Relaxed structures from a DFT study of randomly placed Si atoms on Al sites in NiAl (Pm-3m); 6.1 per 100 lattice sites, or 12% of the Al sites

They can include metastable forms, forms that only their symmetry keeps from distorting, and reference structures, such as a clean host or a free molecule. Many lattices were held, and may come from another functional. Learned potentials proposed many of the starting structures, and made any amorphous part.

A periodic cell (93 Al, 106 Ni and 13 Si atoms), relaxed in PBEsol with the lattice free:
212
Lattice="-0.0014 -11.4281 5.6982 2.8445 -5.7027 -11.3744 14.255 2.8583 2.8483" pbc="T T T"
Ni 2.85 -5.701 -11.295
Si 4.273 -7.121 -9.955
Ni 2.902 -8.507 -8.573
Ni 5.689 -8.539 -8.602
Ni 2.863 -5.69 -8.596
Ni 5.666 -5.726 -8.574
Ni 8.556 -5.675 -8.538
Ni 11.383 -5.682 -8.512
Si 4.276 -12.855 -7.119
Al 4.296 -9.978 -7.129
Al 7.11 -9.995 -7.108
Al 4.291 -7.112 -7.097
Al 7.121 -7.122 -7.116
Al 9.95 -7.118 -7.102
Al 12.814 -7.125 -7.087
Al 4.308 -4.251 -7.115
Al 7.118 -4.259 -7.143
Al 9.939 -4.251 -7.092
Al 12.815 -4.261 -7.088
Al 15.651 -4.291 -7.097
Ni 2.904 -11.46 -5.753
Ni 2.847 -14.277 -5.681
Ni 5.682 -14.183 -5.704
Ni 5.691 -11.493 -5.706
Ni 8.54 -11.503 -5.696
Ni 11.341 -11.455 -5.727
Ni 2.867 -8.555 -5.704
Ni 5.706 -8.576 -5.693
Ni 8.531 -8.57 -5.698
Ni 11.372 -8.561 -5.683
Ni 14.236 -8.57 -5.662
Ni 2.865 -5.701 -5.694
Ni 5.739 -5.659 -5.664
Ni 11.382 -5.693 -5.662
Ni 14.247 -5.71 -5.667
Ni 2.864 -2.858 -5.697
Ni 11.381 -2.838 -5.669
Ni 14.29 -2.79 -5.717
Ni 8.499 -5.66 -5.646
Ni 5.789 -2.846 -5.585
Ni 8.447 -2.85 -5.555
Al 4.303 -15.664 -4.257
Al 7.119 -15.698 -4.297
Si 7.123 -12.834 -4.279
Al 4.279 -10 -4.269
Al 7.117 -10.002 -4.274
Al 9.95 -10.003 -4.291
Al 12.801 -10.013 -4.25
Al 15.659 -10.005 -4.258
Al 7.125 -7.175 -4.253
Al 4.289 -7.137 -4.265
Al 9.951 -7.14 -4.252
Al 15.695 -7.13 -4.272
Al 1.428 -4.288 -4.255
Al 4.263 -4.278 -4.262
Al 12.828 -4.255 -4.258
Al 15.685 -4.267 -4.269
Al 9.98 -1.408 -4.267
Al 12.806 -1.396 -4.263
Al 9.99 -12.85 -4.246
Al 4.247 -12.838 -4.239
Al 12.814 -12.837 -4.24
Al 12.804 -7.145 -4.248
Si 7.12 -4.325 -4.245
Al 9.983 -4.271 -4.244
Al 15.692 -1.424 -4.245
Ni 2.822 -14.309 -2.858
Ni 5.754 -14.213 -2.895
Ni 8.494 -14.228 -2.908
Ni 5.738 -11.465 -2.866
Ni 5.739 -5.674 -2.872
Ni 8.496 -5.671 -2.861
Ni 14.255 -5.703 -2.851
Ni 5.788 -2.855 -2.909
Ni 8.492 -2.823 -2.871
Ni 11.37 -14.276 -2.825
Ni 14.295 -14.224 -2.788
Ni 14.307 -11.472 -2.795
Ni 2.859 -11.414 -2.826
Ni 8.526 -11.434 -2.837
Ni 11.327 -11.384 -2.793
Ni 2.86 -8.567 -2.84
Ni 5.697 -8.585 -2.825
Ni 8.571 -8.63 -2.793
Ni 11.342 -8.623 -2.803
Ni 14.248 -8.565 -2.847
Ni 2.867 -5.715 -2.825
Ni 11.394 -5.709 -2.838
Ni 2.849 -2.868 -2.826
Ni 11.368 -2.8 -2.805
Ni 14.254 -2.842 -2.841
Al 4.288 -12.854 -1.392
Al 7.125 -12.855 -1.392
Al 9.929 -12.883 -1.396
Al 12.784 -12.841 -1.408
Si 15.696 -12.836 -1.408
Al 1.431 -9.992 -1.439
Al 4.288 -10.017 -1.398
Al 7.087 -10.001 -1.395
Si 9.946 -10.014 -1.419
Al 12.85 -10.006 -1.417
Al 15.687 -9.963 -1.416
Al 1.441 -7.14 -1.407
Al 4.279 -7.142 -1.426
Al 7.112 -7.137 -1.406
Al 9.966 -7.12 -1.424
Al 12.82 -7.146 -1.419
Al 15.693 -7.138 -1.436
Al 1.436 -4.296 -1.397
Al 4.286 -4.273 -1.43
Al 7.112 -4.288 -1.374
Al 9.968 -4.296 -1.422
Al 12.825 -4.275 -1.417
Al 15.686 -4.277 -1.417
Si 9.968 -1.478 -1.417
Al 1.42 -1.427 -1.433
Al 4.27 -1.429 -1.431
Al 7.105 -1.441 -1.38
Al 12.847 -1.412 -1.409
Ni 8.644 0.007 -0.088
Ni 11.318 0.022 -0.063
Ni 14.295 -11.462 -0.022
Ni 8.545 -11.404 0.019
Ni 11.328 -11.378 -0.038
Ni 8.591 -8.61 -0.041
Ni 11.36 -8.626 -0.028
Ni 14.25 -8.568 0.006
Ni 8.557 -5.714 0.008
Ni 11.406 -5.719 0.009
Ni 14.252 -5.708 0.001
Ni 14.253 -2.853 0.024
Ni 8.594 -2.824 -0.022
Ni 11.362 -2.808 -0.031
Ni 2.808 -0.045 0.033
Ni 5.697 0.01 -0.021
Ni 14.255 -0.001 0.025
Ni 5.755 -11.472 0.085
Ni 2.817 -11.391 0.051
Ni 2.852 -8.6 0.082
Ni 5.657 -8.531 0.052
Ni 2.952 -5.71 0.094
Ni 5.608 -5.707 0.105
Ni 5.663 -2.893 0.055
Ni 2.849 -2.841 0.061
Al 1.424 -12.889 1.427
Al 4.251 -12.863 1.447
Si 1.421 -10.007 1.422
Al 12.818 -10.008 1.435
Al 15.682 -9.992 1.433
Si 4.268 -7.206 1.431
Al 12.817 -7.16 1.427
Al 1.414 -7.129 1.398
Al 7.159 -7.143 1.4
Al 9.981 -7.147 1.431
Al 1.408 -4.31 1.421
Al 7.154 -4.281 1.429
Al 9.978 -4.288 1.436
Al 12.828 -4.285 1.427
Si 4.266 -4.234 1.436
Al 4.305 -1.393 1.421
Al 7.139 -1.411 1.421
Al 12.818 -1.407 1.434
Al 12.829 1.438 1.423
Si 7.152 -12.784 1.468
Al 4.309 -10.02 1.458
Al 7.145 -9.97 1.455
Al 9.96 -9.987 1.459
Al 9.975 -1.412 1.455
Al 9.976 1.452 1.454
Ni 5.744 -11.475 2.839
Ni 2.798 -11.386 2.817
Ni 14.247 -11.424 2.847
Ni 2.798 -8.568 2.824
Ni 2.908 -5.744 2.776
Ni 5.636 -5.741 2.78
Ni 11.414 -5.707 2.844
Ni 5.665 -2.891 2.811
Ni 14.239 -2.86 2.848
Ni 8.605 -11.449 2.934
Ni 11.367 -8.606 2.895
Ni 5.73 -8.493 2.855
Ni 8.537 -8.54 2.938
Ni 14.286 -8.536 2.879
Ni 0.053 -5.777 2.891
Ni 8.506 -5.752 2.886
Ni 14.297 -5.758 2.885
Ni 11.403 -2.855 2.856
Ni 8.549 -2.848 2.855
Ni 11.395 0.008 2.861
Ni 14.291 0.042 2.888
Ni 11.303 -11.414 2.96
Al 4.262 -7.15 4.234
Al 1.432 -10.015 4.308
Al 4.266 -10.005 4.266
Al 7.101 -10.006 4.277
Al 12.852 -9.996 4.284
Si 9.968 -9.934 4.29
Si 7.114 -7.126 4.261
Al 10.002 -7.108 4.279
Al 12.818 -7.135 4.278
Al 7.098 -4.281 4.255
Al 9.968 -4.282 4.275
Al 12.83 -4.291 4.281
Al 12.835 -1.439 4.289
Ni 8.547 -8.556 5.639
Ni 11.375 -8.596 5.677
Ni 5.703 -8.496 5.664
Ni 14.302 -8.526 5.654
Ni 11.399 -5.71 5.706
Ni 14.336 -5.722 5.702
Al 7.131 -9.998 7.098
Al 12.842 -7.157 7.098

A periodic cell (93 Al, 106 Ni and 13 Si atoms), relaxed in PBEsol with the lattice free:
212
Lattice="-2.8401 5.6997 -11.3782 2.8403 -11.3909 -5.6848 -14.263 -2.8667 0.0072" pbc="T T T"
Al -12.807 -7.134 -15.684
Al -9.954 -7.126 -15.658
Al -7.126 -7.093 -15.727
Al -4.305 -7.124 -15.655
Al -4.31 -4.298 -15.597
Al -1.442 -4.253 -15.625
Al -7.131 -4.25 -15.592
Ni -8.462 -8.558 -14.256
Ni -11.456 -8.52 -14.184
Ni -14.191 -5.758 -14.18
Ni -11.42 -5.776 -14.178
Ni -8.486 -5.77 -14.175
Ni -5.777 -5.773 -14.17
Ni -2.869 -5.713 -14.229
Ni 0.033 -5.641 -14.194
Ni -14.237 -2.869 -14.208
Ni -11.338 -2.814 -14.158
Ni -8.608 -2.803 -14.158
Ni -2.969 -2.757 -14.22
Ni -5.626 -2.748 -14.216
Al -12.833 -10.001 -12.792
Al -9.977 -9.976 -12.792
Al -9.954 -7.17 -12.829
Si -7.13 -7.16 -12.787
Si -12.827 -7.144 -12.793
Al -4.272 -7.145 -12.81
Al -1.422 -7.117 -12.81
Al -12.793 -4.28 -12.785
Al -9.963 -4.336 -12.78
Al -7.136 -4.255 -12.787
Al -4.31 -4.308 -12.802
Al -1.474 -4.257 -12.819
Al -12.838 -1.452 -12.779
Al -15.687 -1.449 -12.8
Si -9.98 -1.413 -12.786
Al -7.131 -1.431 -12.797
Al -1.397 -1.434 -12.814
Si -7.119 1.401 -12.822
Al -4.261 1.452 -12.821
Si -4.282 -1.416 -12.747
Ni -5.705 0.017 -11.458
Ni -11.406 -8.498 -11.37
Ni -5.735 -8.521 -11.404
Ni -2.861 -8.539 -11.379
Ni -0.004 -8.539 -11.383
Ni -14.218 -5.758 -11.426
Ni -11.391 -5.811 -11.37
Ni -8.546 -5.814 -11.361
Ni -5.757 -5.762 -11.408
Ni -2.865 -5.698 -11.384
Ni 0.032 -5.646 -11.429
Ni -14.25 -2.876 -11.38
Ni -11.346 -2.812 -11.408
Ni -8.598 -2.798 -11.411
Ni -5.682 -2.811 -11.411
Ni -2.906 -2.815 -11.422
Ni -14.214 0.028 -11.406
Ni -11.369 0.028 -11.4
Ni -8.579 0.034 -11.417
Ni -2.875 -0.036 -11.422
Ni -11.385 2.747 -11.378
Ni -8.549 2.744 -11.382
Ni -14.189 2.793 -11.415
Ni -5.757 2.791 -11.427
Ni -2.855 2.854 -11.385
Ni -8.552 -8.501 -11.346
Al -9.995 -9.994 -9.953
Al -7.134 -9.972 -9.95
Al -4.29 -9.962 -9.964
Al -1.433 -7.105 -9.964
Al -12.816 -4.296 -9.965
Al -9.973 -4.283 -9.974
Al -7.139 -4.276 -9.973
Al -4.297 -4.275 -9.969
Al -1.441 -4.259 -9.973
Al -15.676 -1.443 -9.969
Al -12.822 -1.435 -9.953
Al -7.134 -1.418 -9.962
Al -1.417 -1.436 -9.972
Al -15.685 1.415 -9.955
Si -9.968 1.41 -9.968
Al -4.27 1.42 -9.969
Al -4.285 4.277 -9.971
Al -12.849 -9.981 -9.946
Si -9.98 -7.151 -9.948
Al -12.866 -7.139 -9.926
Al -7.092 -7.147 -9.905
Al -4.277 -7.135 -9.936
Al -9.974 -1.431 -9.939
Al -4.289 -1.414 -9.945
Al -12.841 1.423 -9.92
Al -7.111 1.414 -9.942
Ni -11.381 -8.521 -8.562
Ni -11.364 -5.758 -8.578
Ni -8.596 -5.756 -8.58
Ni -11.355 0.045 -8.575
Ni -8.589 0.045 -8.575
Ni -8.629 2.837 -8.56
Ni -11.422 -11.409 -8.522
Ni -8.535 -11.357 -8.483
Ni -2.854 -8.618 -8.45
Ni -0.04 -8.56 -8.501
Ni -8.587 -8.543 -8.532
Ni -5.699 -5.685 -8.529
Ni -2.864 -5.674 -8.541
Ni -0.018 -5.685 -8.529
Ni -14.251 -2.876 -8.538
Ni -11.399 -2.872 -8.541
Ni -8.549 -2.86 -8.539
Ni -5.72 -2.844 -8.543
Ni -2.858 -2.842 -8.536
Ni -0.009 -2.848 -8.523
Ni -14.252 -0.013 -8.533
Ni -5.712 0.001 -8.536
Ni -2.844 -0.01 -8.542
Ni -5.694 2.838 -8.546
Ni -2.842 2.838 -8.55
Ni -5.715 -11.303 -8.441
Ni -5.703 -8.627 -8.435
Al -9.976 -12.827 -7.099
Al -10.024 -9.976 -7.093
Si -4.271 -9.954 -7.108
Al 1.426 -9.955 -7.102
Si -7.198 -9.95 -7.115
Si -1.384 -9.945 -7.108
Al -12.845 -7.145 -7.083
Al -9.989 -7.139 -7.07
Al -7.136 -7.107 -7.107
Al -4.284 -7.102 -7.103
Al -1.442 -7.092 -7.134
Al 1.414 -7.106 -7.104
Al -12.822 -4.302 -7.111
Al -9.976 -4.291 -7.115
Al -7.13 -4.269 -7.104
Al -4.281 -4.259 -7.093
Al -1.446 -4.255 -7.086
Al -12.818 -1.433 -7.117
Al -9.977 -1.434 -7.106
Al -7.136 -1.421 -7.106
Al -4.287 -1.422 -7.125
Al -1.429 -1.422 -7.097
Al -9.979 1.399 -7.075
Al -7.126 1.413 -7.104
Al -4.275 1.416 -7.113
Al -1.424 1.409 -7.109
Ni -5.705 -11.281 -5.773
Ni -2.87 -11.269 -5.777
Ni -5.724 -8.63 -5.756
Ni -11.419 -11.407 -5.666
Ni -8.506 -11.355 -5.716
Ni 2.824 -11.377 -5.683
Ni -0.063 -11.335 -5.705
Ni -8.521 -8.595 -5.702
Ni -2.83 -8.59 -5.723
Ni -0.079 -8.54 -5.673
Ni -11.403 -5.72 -5.666
Ni -8.553 -5.707 -5.68
Ni -5.711 -5.704 -5.68
Ni -14.248 -2.868 -5.675
Ni -11.404 -2.864 -5.684
Ni -8.551 -2.848 -5.673
Ni 0.005 -2.842 -5.667
Ni -14.251 -0.023 -5.682
Ni -11.406 -0.015 -5.667
Ni -8.549 -0.013 -5.664
Ni -11.422 -8.565 -5.645
Ni -2.832 -5.745 -5.638
Ni -0.053 -5.732 -5.633
Ni -5.668 -2.797 -5.616
Ni -2.908 -2.79 -5.619
Ni -5.679 -0.045 -5.626
Ni -2.897 -0.041 -5.635
Al -4.316 -7.155 -4.271
Al -7.133 -7.129 -4.277
Si -1.454 -7.128 -4.315
Al -9.974 -4.295 -4.276
Al -7.13 -4.277 -4.26
Al -4.282 -4.324 -4.263
Al -1.442 -4.243 -4.253
Al -1.426 1.426 -4.266
Al -4.281 1.457 -4.286
Al -9.959 -9.983 -4.238
Al -7.12 -9.995 -4.207
Al -12.845 -7.145 -4.23
Al -9.971 -7.144 -4.245
Al 1.437 -7.137 -4.245
Al -12.821 -4.287 -4.248
Al -12.815 -1.446 -4.241
Al -9.979 -1.428 -4.24
Al -7.156 -1.425 -4.214
Si -4.291 -1.405 -4.238
Al -1.419 -1.41 -4.241
Ni -2.808 -5.762 -2.824
Ni -0.103 -5.789 -2.846
Ni -11.368 -5.681 -2.787
Ni -8.561 -5.713 -2.766
Ni -5.716 -5.718 -2.782
Ni -14.258 -2.856 -2.831
Ni -11.353 -2.908 -2.789
Ni -8.605 -2.904 -2.8
Ni -5.625 -2.855 -2.845
Ni -2.948 -2.84 -2.837
Ni -0.004 -2.833 -2.838
Ni -5.671 0.05 -2.797
Ni -2.93 0.015 -2.837
Al -7.122 -4.261 -1.459
Al -12.862 -4.284 -1.408
Si -9.978 -4.3 -1.411
Al -9.956 -1.43 -1.406
Al -7.128 -1.445 -1.424
Al -4.305 -1.42 -1.382
Al -1.454 -1.412 -1.417

A periodic cell (93 Al, 106 Ni and 13 Si atoms), relaxed in PBEsol with the lattice free:
212
Lattice="-0.0057 -5.6875 11.431 -8.5558 8.5451 5.7268 -11.4 -8.5416 -2.8573" pbc="T T T"
Al -12.864 -7.181 -1.448
Al -10.029 -7.126 -1.388
Ni -5.626 -2.785 -0.153
Ni -14.234 -5.763 0.041
Ni -11.503 -5.694 -0.014
Ni -8.477 -5.744 -0.05
Ni -8.491 -2.824 -0.034
Ni -11.526 -8.545 0.09
Si -12.8 -7.079 1.425
Al -9.951 -7.114 1.412
Al -15.681 -4.251 1.43
Al -9.96 -4.289 1.402
Al -7.084 -4.259 1.411
Al -4.271 -4.237 1.428
Al -9.975 -1.458 1.412
Al -12.841 -1.415 1.436
Al -7.075 -1.436 1.45
Al -4.262 -1.423 1.432
Al -1.46 -1.423 1.392
Al -4.281 1.381 1.412
Al -12.849 -4.257 1.453
Ni -11.491 -8.531 2.765
Ni -14.264 -5.794 2.766
Ni -11.436 -5.735 2.818
Ni -8.533 -5.694 2.848
Ni -5.672 -5.685 2.848
Ni -11.406 -2.866 2.845
Ni -8.533 -2.868 2.839
Ni -11.388 -0.022 2.849
Ni -8.585 2.87 2.822
Ni -8.532 -8.532 2.861
Ni -17.112 -2.848 2.861
Ni -14.269 -2.837 2.859
Ni -5.647 -2.822 2.918
Ni -14.294 0.045 2.899
Ni -8.547 -0.024 2.851
Ni -17.127 0.09 2.872
Ni -5.67 2.791 2.89
Ni -2.858 -2.753 2.986
Ni -5.605 -0.014 2.972
Ni -2.863 -0.018 3.02
Al -12.83 -9.942 4.304
Al -9.99 -9.945 4.281
Al -12.842 -7.126 4.303
Al -9.987 -7.121 4.277
Al -7.11 -7.102 4.302
Al -15.679 -4.289 4.278
Al -12.843 -4.292 4.277
Al -9.981 -4.286 4.273
Al -7.112 -4.28 4.296
Al -4.252 -4.311 4.294
Si -4.32 -1.468 4.324
Si -1.408 -1.459 4.303
Al -18.549 -1.396 4.302
Al -15.693 -1.436 4.276
Al -12.832 -1.436 4.277
Al -9.976 -1.445 4.276
Al -7.138 -1.441 4.305
Si -15.669 1.428 4.28
Al -12.787 1.403 4.275
Al -9.979 1.423 4.282
Al -7.163 1.419 4.281
Si -4.312 1.463 4.282
Si -12.83 4.238 4.266
Al -9.948 4.284 4.308
Al -7.134 4.274 4.279
Ni -5.623 0.013 5.645
Ni -2.86 0.014 5.564
Ni -14.238 2.85 5.64
Ni -11.502 5.708 5.579
Ni -14.253 -8.533 5.748
Ni -11.408 -8.535 5.73
Ni -8.572 -8.528 5.731
Ni -14.256 -5.701 5.739
Ni -11.411 -5.696 5.727
Ni -8.562 -5.69 5.724
Ni -14.255 -2.858 5.712
Ni -11.411 -2.861 5.713
Ni -8.556 -2.86 5.722
Ni -17.111 -2.838 5.707
Ni -2.878 -2.787 5.692
Ni -0.031 -2.783 5.66
Ni -14.283 0.036 5.667
Ni -11.407 -0.015 5.703
Ni -8.563 -0.005 5.71
Ni -17.037 0.061 5.672
Ni -5.675 2.806 5.678
Ni -11.451 2.918 5.673
Ni -8.557 2.857 5.72
Ni -8.55 5.703 5.737
Ni -11.354 -11.407 5.768
Ni -5.645 -5.658 5.788
Ni -5.626 -2.874 5.753
Al -12.845 -9.978 7.13
Al -7.128 -7.118 7.141
Al -4.291 -7.148 7.139
Al -15.689 -4.259 7.149
Si -4.278 -4.263 7.15
Al -1.402 -4.213 7.141
Al -18.499 -1.388 7.129
Al -15.67 -1.409 7.141
Al -12.838 -1.417 7.136
Al -9.978 -1.427 7.141
Al -7.117 -1.415 7.141
Al -12.826 1.431 7.133
Al -9.991 1.436 7.125
Al -7.128 1.422 7.138
Al -9.982 -9.934 7.185
Al -15.678 -7.117 7.177
Al -12.832 -7.117 7.179
Al -9.998 -7.113 7.174
Al -12.834 -4.263 7.159
Al -9.979 -4.274 7.164
Al -7.144 -4.276 7.161
Al -4.273 -1.367 7.159
Al -15.649 1.437 7.17
Al -4.273 1.424 7.168
Al -10.013 4.306 7.152
Al -7.14 4.276 7.151
Ni -2.885 -5.668 8.517
Ni -5.665 -2.872 8.526
Ni -2.912 -2.864 8.499
Ni -8.567 -11.455 8.588
Ni -11.433 -11.389 8.595
Ni -14.214 -8.59 8.646
Ni -11.465 -8.596 8.645
Ni -8.529 -8.489 8.623
Ni -17.112 -5.682 8.577
Ni -14.264 -5.67 8.596
Ni -11.416 -5.669 8.602
Ni -8.523 -5.728 8.629
Ni -5.678 -5.73 8.608
Ni -17.115 -2.821 8.564
Ni -14.258 -2.822 8.586
Ni -11.406 -2.829 8.586
Ni -8.545 -2.839 8.586
Ni -14.238 0.008 8.592
Ni -11.408 0.003 8.556
Ni -8.551 0.006 8.567
Ni -5.712 0.02 8.593
Ni -11.411 2.842 8.565
Ni -8.575 2.849 8.569
Ni -5.717 2.85 8.58
Ni -8.614 5.749 8.61
Ni -5.648 -8.485 8.683
Si -4.22 -7.063 9.944
Si -12.85 -9.983 10.022
Al -9.965 -9.977 10.02
Al -7.137 -9.958 9.987
Al -15.689 -7.091 10.026
Al -12.844 -7.078 10.021
Al -10.019 -7.123 10.021
Si -7.159 -7.113 9.993
Al -9.969 -4.263 10.025
Al -18.539 -4.239 9.976
Al -15.701 -4.241 10.017
Al -12.826 -4.232 10.03
Al -7.124 -4.236 10.014
Al -4.281 -4.223 10.018
Al -1.465 -4.246 9.993
Al -15.7 -1.417 10.028
Al -12.811 -1.4 10.032
Al -9.973 -1.404 9.997
Al -7.133 -1.405 10.021
Al -4.283 -1.417 10.022
Al -12.811 1.416 10.034
Al -9.995 1.423 10
Al -7.154 1.428 10.025
Al -9.992 4.248 10.019
Al -7.153 4.279 10.002
Ni -5.695 -5.783 11.312
Ni -2.905 -5.733 11.35
Ni -14.232 -8.556 11.401
Ni -11.474 -8.597 11.394
Ni -8.494 -5.751 11.406
Ni -14.265 -5.657 11.442
Ni -11.409 -5.684 11.446
Ni -14.264 -2.818 11.449
Ni -17.162 -5.629 11.493
Ni -17.171 -2.867 11.504
Ni -11.351 -2.795 11.491
Ni -8.576 -2.808 11.48
Ni -5.712 -2.835 11.456
Ni -2.826 -2.809 11.51
Ni -14.271 -0.001 11.45
Ni -8.651 0.023 11.543
Ni -5.709 0.017 11.457
Ni -11.4 2.846 11.549
Ni -8.607 2.82 11.489
Ni -11.303 0.003 11.572
Al -15.691 -7.091 12.866
Al -12.822 -4.254 12.873
Al -9.966 -4.303 12.862
Al -7.107 -4.301 12.862
Si -18.554 -4.247 12.888
Al -15.665 -4.241 12.862
Si -9.974 -1.467 12.88
Al -15.695 -1.407 12.895
Al -12.864 -1.413 12.874
Al -7.113 -1.415 12.881
Al -4.3 -1.428 12.888
Al -7.116 1.443 12.881
Si -9.978 1.496 12.902
Ni -19.932 -5.641 14.241
Ni -8.657 0.013 14.203
Ni -11.397 -2.77 14.296
Ni -11.393 -0.003 14.287
Ni -5.699 0.019 14.3
Ni -8.541 2.89 14.304
Ni -14.251 -2.85 14.366
Al -9.962 1.446 15.714
Al -7.14 1.414 15.724
